Computed values

Y2AuZn2 in C2/m, no. 12
functional: DFT-r2SCAN
Y 4d electron count per atom (filled states): 2.3
occupied Y 4d band center relative to the Fermi level: -1.88 eV
Au 5d electron count per atom (filled states): 9.6
occupied Au 5d band center relative to the Fermi level: -5.11 eV
Zn 3d electron count per atom (filled states): 9.9
occupied Zn 3d band center relative to the Fermi level: -7.34 eV

YCo9Ge4 in I4/mcm, no. 140
functional: DFT-r2SCAN
Ge 4p electron count per atom (filled states): 3.2
occupied Ge 4p band center relative to the Fermi level: -4.30 eV

LaPdP in P6_3/mmc, no. 194
functional: DFT-r2SCAN
La 5d electron count per atom (filled states): 2.0
occupied La 5d band center relative to the Fermi level: -3.28 eV
La 4f electron count per atom (filled states): 0.2
occupied La 4f band center relative to the Fermi level: -2.37 eV
Pd 4d electron count per atom (filled states): 9.2
occupied Pd 4d band center relative to the Fermi level: -3.79 eV

perovskite FeTiO3 in Pnma
functional: r²SCAN+U
Fe 3d electron count per atom (filled states): 6.2
centroid of the occupied Fe 3d PDOS (E_VBM = 0): -3.48 eV
Ti 3d electron count per atom (filled states): 1.9
centroid of the occupied Ti 3d PDOS (E_VBM = 0): -4.76 eV
O 2p electron count per atom (filled states): 5.0
centroid of the occupied O 2p PDOS (E_VBM = 0): -3.98 eV

AcZnSbO5 in C2/c, no. 15
functional: DFT-r2SCAN
Sb 5s electron count per atom (filled states): 0.7
centroid of the occupied Sb 5s PDOS (E_VBM = 0): -7.86 eV
Sb 5p electron count per atom (filled states): 1.0
centroid of the occupied Sb 5p PDOS (E_VBM = 0): -4.48 eV
O 2p electron count per atom (filled states): 5.0
centroid of the occupied O 2p PDOS (E_VBM = 0): -2.08 eV

La5PTe4 in I4/mmm
functional: r²SCAN+rVV10
La 5d electron count per atom (filled states): 2.2
La 4f electron count per atom (filled states): 0.2
occupied La 4f band center relative to the Fermi level: -2.13 eV
P 3p electron count per atom (filled states): 3.8
occupied P 3p band center relative to the Fermi level: -2.60 eV
Te 5s electron count per atom (filled states): 1.6

Ac2PaPuN6 in P2_1/c, no. 14
functional: DFT-r2SCAN
Pa 5f electron count per atom (filled states): 1.7
centroid of the occupied Pa 5f PDOS (E_VBM = 0): -1.74 eV
Pu 6d electron count per atom (filled states): 1.8
centroid of the occupied Pu 6d PDOS (E_VBM = 0): -3.28 eV
Pu 5f electron count per atom (filled states): 5.0
centroid of the occupied Pu 5f PDOS (E_VBM = 0): -1.78 eV

CeCu2Si2 in I4/mmm
functional: DFT-r2SCAN
Ce 5d electron count per atom (filled states): 2.5
occupied Ce 5d band center relative to the Fermi level: -2.94 eV
Ce 4f electron count per atom (filled states): 1.1
occupied Ce 4f band center relative to the Fermi level: -0.47 eV
Cu 3d electron count per atom (filled states): 9.7
occupied Cu 3d band center relative to the Fermi level: -3.73 eV

CaYAgAu in F-43m, no. 216
functional: DFT-r2SCAN
Y 4d electron count per atom (filled states): 2.3
occupied Y 4d band center relative to the Fermi level: -2.02 eV
Ag 4d electron count per atom (filled states): 9.8
occupied Ag 4d band center relative to the Fermi level: -5.21 eV
Au 5d electron count per atom (filled states): 9.7
occupied Au 5d band center relative to the Fermi level: -4.82 eV

Sr2Pd3AgSb4 in P-4m2, no. 115
functional: DFT-r2SCAN
Pd 4d electron count per atom (filled states): 9.4
occupied Pd 4d band center relative to the Fermi level: -3.25 eV
Ag 4d electron count per atom (filled states): 9.8
occupied Ag 4d band center relative to the Fermi level: -5.16 eV
Sb 5s electron count per atom (filled states): 1.7
occupied Sb 5s band center relative to the Fermi level: -9.54 eV

FeVTe2 in Pmna
functional: r²SCAN+rVV10
Te 5p electron count per atom (filled states): 4.4
occupied Te 5p band center relative to the Fermi level: -3.33 eV

KAs4O6I in P6/mmm
functional: r²SCAN+rVV10
O 2p electron count per atom (filled states): 4.8
centroid of the occupied O 2p PDOS (E_VBM = 0): -4.32 eV
I 5p electron count per atom (filled states): 5.5
centroid of the occupied I 5p PDOS (E_VBM = 0): -1.50 eV

NbClF8 in Pcca, no. 54
functional: r²SCAN+rVV10
Nb 4d electron count per atom (filled states): 2.2
centroid of the occupied Nb 4d PDOS (E_VBM = 0): -3.61 eV
Cl 3p electron count per atom (filled states): 3.4
centroid of the occupied Cl 3p PDOS (E_VBM = 0): -4.46 eV
F 2p electron count per atom (filled states): 5.4
centroid of the occupied F 2p PDOS (E_VBM = 0): -2.51 eV

ZrCo2Al5 in I4/mmm, no. 139
functional: DFT-r2SCAN
Zr 4d electron count per atom (filled states): 3.5
occupied Zr 4d band center relative to the Fermi level: -2.13 eV
Co 3d electron count per atom (filled states): 8.1
occupied Co 3d band center relative to the Fermi level: -1.83 eV
Al 3p electron count per atom (filled states): 2.2
occupied Al 3p band center relative to the Fermi level: -3.74 eV

Sc6GeTe2 in Pnma, no. 62
functional: DFT-r2SCAN
Sc 3d electron count per atom (filled states): 1.9
occupied Sc 3d band center relative to the Fermi level: -1.46 eV
Ge 4s electron count per atom (filled states): 1.4
occupied Ge 4s band center relative to the Fermi level: -8.81 eV
Ge 4p electron count per atom (filled states): 3.5
occupied Ge 4p band center relative to the Fermi level: -2.52 eV

WO2I2 in P4/mmm, no. 123
functional: r²SCAN+rVV10
W 5d electron count per atom (filled states): 3.5
occupied W 5d band center relative to the Fermi level: -4.92 eV
O 2p electron count per atom (filled states): 4.8
occupied O 2p band center relative to the Fermi level: -4.91 eV
I 5p electron count per atom (filled states): 5.1
occupied I 5p band center relative to the Fermi level: -2.11 eV

Hf6FeRu5 in Immm, no. 71
functional: DFT-r2SCAN
Hf 5d electron count per atom (filled states): 2.9
occupied Hf 5d band center relative to the Fermi level: -2.95 eV
Fe 3d electron count per atom (filled states): 6.9
occupied Fe 3d band center relative to the Fermi level: -1.69 eV
Ru 4d electron count per atom (filled states): 7.4
occupied Ru 4d band center relative to the Fermi level: -2.88 eV

La5Ir2Sn in I4/mcm
functional: DFT-r2SCAN
La 5d electron count per atom (filled states): 2.1
occupied La 5d band center relative to the Fermi level: -2.03 eV
La 4f electron count per atom (filled states): 0.2
occupied La 4f band center relative to the Fermi level: -1.74 eV
Ir 5d electron count per atom (filled states): 8.0
occupied Ir 5d band center relative to the Fermi level: -2.62 eV

Sc2Ir3Al in Cmmm
functional: DFT-r2SCAN
Sc 3d electron count per atom (filled states): 1.9
occupied Sc 3d band center relative to the Fermi level: -3.36 eV
Ir 5d electron count per atom (filled states): 8.1
occupied Ir 5d band center relative to the Fermi level: -3.40 eV
Al 3p electron count per atom (filled states): 2.3
occupied Al 3p band center relative to the Fermi level: -4.45 eV

Ti3IrSe6 in R-3, no. 148
functional: DFT-r2SCAN
Ti 3d electron count per atom (filled states): 2.8
occupied Ti 3d band center relative to the Fermi level: -2.78 eV
Ir 5d electron count per atom (filled states): 7.8
occupied Ir 5d band center relative to the Fermi level: -3.38 eV
Se 4p electron count per atom (filled states): 4.5
occupied Se 4p band center relative to the Fermi level: -4.06 eV

Y8P3SeS4 in R-3m, no. 166
functional: DFT-r2SCAN
Y 4d electron count per atom (filled states): 2.1
P 3p electron count per atom (filled states): 3.9
occupied P 3p band center relative to the Fermi level: -3.45 eV
Se 4p electron count per atom (filled states): 4.6
occupied Se 4p band center relative to the Fermi level: -5.02 eV
S 3p electron count per atom (filled states): 4.7

LaMg6In2 in P4/mmm
functional: DFT-r2SCAN
In 5p electron count per atom (filled states): 3.0
occupied In 5p band center relative to the Fermi level: -2.08 eV

CaMo2Ge2C in P4/mmm, no. 123
functional: DFT-r2SCAN
C 2p electron count per atom (filled states): 3.2
occupied C 2p band center relative to the Fermi level: -4.20 eV

Ca4HfNb3N8 in R-3m, no. 166
functional: DFT-r2SCAN
Hf 5d electron count per atom (filled states): 2.1
occupied Hf 5d band center relative to the Fermi level: -4.68 eV
Nb 4d electron count per atom (filled states): 3.1
occupied Nb 4d band center relative to the Fermi level: -4.46 eV
N 2p electron count per atom (filled states): 4.4
occupied N 2p band center relative to the Fermi level: -4.25 eV